{"formula": "zinc titanium nitride", "sg": "P3m1, #156", "xc": "a fit to the RPA's screening (on r2SCAN's bands)", "screening parameter μ [Å⁻¹]": 1.46}
{"formula": "Mo2WZn2O8", "sg": "Cmc2_1, #36", "xc": "Meep, on r2SCAN with the gap of HSE06", "flat-lens zone efficiency η under 633 nm illumination [%]": 67}